Calculations on Al₃Ti₃Zr₂ (space group F222, No. 22) with EAM (force field) yield a volume of 19.1 Å³ per atom.
Calculations on Ni₃PdCo (space group Cm, No. 8) with DFT-PBEsol yield a volume of 11.3 Å³ per atom.
Calculations on Cu₂SiSSe₂ (space group Cmc2₁, No. 36) with DFT-r2SCAN yield a volume of 19.5 Å³ per atom.
Calculations on YAsO (space group Imm2, No. 44) with DFT (LDA) yield a volume of 17.4 Å³ per atom.